Q: What does HSE06 give for Zn2Sn3O8 (space group P6_3mc)?
A: The total magnetic moment per atom is 0.0 Bohr magnetons per atom.

Q: What does HSE06, as a correction to r²SCAN give for a (110)-oriented surface of stannite-type CuZn2InSe4?
A: The HSE06 electron affinity is 4.41 eV and the HSE06 ionization potential of the most stable surface is 5.85 eV.

Task: estimate the r²SCAN result for Nb36MnSi23 (space group Pmm2).
Answer: D_calc 7.04 g/cm^3, energy above the convex hull of competing phases 47 meV per atom, cohesive energy 6.38 eV atom⁻¹ and electronic DOS g(EF) 0.58 per eV per atom

Q: What does r²SCAN, against HSE06's band edges give for the point defect Cr_Ga in ordered In0.75Ga0.25P (space group P-43m)?
A: The donor ionization energy is 1.17 eV, the EA − EV is 1.00 eV and the ionization energy of the deepest defect level, measured from the nearer band edge is 0.57 eV.

Q: What does r²SCAN give for TmPd15In4 (space group P4/mmm)?
A: The D_calc is 11.43 g/cm^3, the energy above the convex hull of competing phases is 24 meV per atom and the electronic DOS g(EF) is 0.71 per eV per atom.

Q: What does r²SCAN give for Sc2AsSe (space group R-3m)?
A: The ΔHf is -1.8 eV atom⁻¹.

Task: estimate the r²SCAN+rVV10 result for MgRuSb (space group P4/nmm).
Answer: total magnetic moment per atom 0.0 Bohr magnetons per atom

Task: estimate the r²SCAN result for a (100)-oriented surface of tetragonal PtS.
Answer: γ_surf 1.1 J m-2

Q: What does r²SCAN give for TiNb7 (space group I4/mmm)?
A: The shear modulus is 14 GPa and the Young's modulus is 42 GPa.

Task: estimate the r²SCAN result for a neutral N vacancy in Zr3ZnN (space group Cmcm).
Answer: vacancy-induced Δμ_tot 0.00 μ_B

Q: What does r²SCAN+rVV10 give for a (010)-oriented surface of BiAlSe3 (space group Ama2)?
A: The ionisation energy is 6.1 eV.

Task: estimate the r²SCAN result for NdCuAg (space group C2/m).
Answer: compression modulus 77 GPa

Task: estimate the r²SCAN+rVV10 result for Sr2Bi2Se5 (space group P-3m1).
Answer: volume per atom 30 Å^3/atom

Task: estimate the r²SCAN result for the (10-12) surface of ThNi4B (space group P6/mmm) (no spin).
Answer: E_vac − EF 4.0 eV

Task: estimate the r²SCAN result for Rb3LaSb2O6 (space group P-3m1).
Answer: total magnetic moment per atom 0.0 Bohr magnetons per atom

Q: What does G0W0 with spin-orbit coupling give for Bi2Te2O5(TeO3)2 (space group P2_1/c)?
A: The theoretical energy gap is 4.2 eV.

Q: What does r²SCAN give for SrSiO3 (space group P-1)?
A: The total magnetic moment per atom is 0.0 Bohr magnetons per atom.

Q: What does r²SCAN+U give for Gd7Ti8O26 (space group P1)?
A: The ΔHf is -3.5 eV atom⁻¹.

Q: What does r²SCAN give for TmPtIn (space group P-62m) (remark: 4f moments left out)?
A: The total magnetic moment per atom is 0.0 Bohr magnetons per atom.

Q: What does r²SCAN give for the point defect S_i in H-type La2Si2O7?
A: The binding energy (BE) of one additional S atom is -2.11 eV, the relaxation volume Ω_rel of an interstitial sulfur atom is 24.7 Å3 and the change in the cell's net magnetic moment due to a single sulfur interstitial is 0.00 μ_B.

Q: What does r²SCAN give for Ca2IrSn2 (space group C2/m)?
A: The theoretical energy gap is 0.0 eV.

Task: estimate the r²SCAN result for Ge2As2Se5 (space group P-3m1).
Answer: r2SCAN-calculated ε_inf 42.78

Q: What does r²SCAN give for Sc3VO6 (space group Ia-3)?
A: The compression modulus is 186 GPa.

Q: What does HSE06 give for Pb2Te5 (space group P1)?
A: The theoretical energy gap is 0.2 eV.